Computed values

ScAlN₂ in C2/m by DFT-LDA → m_e* 0.52 mₑ